Computed values

We ran AM05 on Y3MnAl3Si2 (P-62m) and found that its density of states within about 0.2 eV of the Fermi level is 0.608 states/eV per atom, its spin polarisation near the Fermi level is -50.97 % and its largest spin moment on one atom is 2.280 μB.
When PdPbI6 (R-3m) (+0.75% biaxial strain in the (0001) plane) is calculated with DFT-PBEsol (remark: doubtful: the average over energy may be far from the value at the Fermi level itself, and can even change the other way), the density of states within about 0.2 eV of the Fermi level is 0.442 states/eV per atom.
We ran DFT-r2SCAN on Cu8Ge (#139) (under an applied pressure of 5 GPa) and found that its density of states within about 0.2 eV of the Fermi level is 0.266 states/eV per atom.
We ran rev-vdW-DF2 on ZrTa2Se4Te2 (P3m1) and found that its density of states within about 0.2 eV of the Fermi level is 0.584 states/eV per atom.
When Ir5Rh3 (#119) is calculated with rMS-RPBEl, the density of states within about 0.2 eV of the Fermi level is 0.995 states/eV per atom.
We ran AM05 on Ge6Si3C (R3m) (+2.4% biaxial strain in the (0001) plane) and found that its density of states within about 0.2 eV of the Fermi level is 0.066 states/eV per atom.
We ran MS0 on Sr2MgAg4Ga3 (P-4m2) and found that its density of states within about 0.2 eV of the Fermi level is 0.491 states/eV per atom.
We ran DFT-r2SCAN on ZrCo2Si2 (#139) and found that its density of states within about 0.2 eV of the Fermi level is 0.448 states/eV per atom.
We ran DFT-r2SCAN on OsCdH6 (#148) (remark: doubtful: the cells may be in different spin or electronic states, so their differences needn't come from the stated change) and found that its density of states within about 0.2 eV of the Fermi level is 0.709 states/eV per atom.
We ran WC on CGeSi3 (#44) and found that its density of states within about 0.2 eV of the Fermi level is 0.052 states/eV per atom.
When Sc2IrAgAl4 (Amm2) (-1.5% biaxial strain in the (010) plane) is calculated with DFT-r2SCAN, the density of states within about 0.2 eV of the Fermi level is 0.426 states/eV per atom, the energy relative to the unstrained cell is 4.927 meV/atom and the mean in-plane stress, positive in tension is -2.958 GPa.
We ran DFT-PBEsol on TiTaCo3Ag (R3m) (on the lattice of TiTaCo3Cu) and found that its density of states within about 0.2 eV of the Fermi level is 1.200 states/eV per atom.
We ran DFT-r2SCAN on Au2TaNb2 (#139) and found that its density of states within about 0.2 eV of the Fermi level is 0.641 states/eV per atom, its shear modulus (Hill average) is 67.48 GPa, its Young's modulus (Hill average) is 181.3 GPa, its elastic constant C11 is 256.6 GPa, its elastic constant C12 is 177.6 GPa and its elastic constant C13 is 146.5 GPa.
We ran optB88-vdW on Re2TiS4Se2 (#156) (under an applied pressure of 2 GPa) and found that its density of states within about 0.2 eV of the Fermi level is 0.632 states/eV per atom.
We ran DFT-r2SCAN on ZnAu6Mn (#12) and found that its density of states within about 0.2 eV of the Fermi level is 0.334 states/eV per atom, its spin polarisation near the Fermi level is -19.95 % and its largest spin moment on one atom is 4.201 μB.
When CrMo8 (#139) ((001)-plane biaxial strain: -1%) is calculated with DFT-HSE06, the density of states within about 0.2 eV of the Fermi level is 0.435 states/eV per atom.